First-principles data

r²SCAN predicts that C replacing Si near the interface of HfO$_2$ on Si(001) (3.2 Å inside the Si from interface 1, where its top (001) surface meets HfO$_2$) (remark: one site in one model; shallow levels aren't counted) has a charge state stable for all Fermi levels in the Si band gap of 0.00 e. r²SCAN predicts that O vacancy close to the Si(111)/SiO$_2$ interface (within a-SiO$_2$, 5.3 Å beyond interface 1, first shell of 2 Si) (remark: one site in one model; shallow levels aren't counted) has a charge state stable for all Fermi levels in the Si band gap of 0.00 e. HSE gives a regular Si atom (as a self-trapping site) near the interface of La-doped HfO2/SiO2 on Si(001) (O-coordinated site (CN = 4) in a-HfO$_2$, d = 0.6 Å from interface 2, the first SiO$_2$/HfO$_2$ junction) (remark: one site in one model; shallow levels aren't counted) a charge state stable for all Fermi levels in the Si band gap of 0.00 e.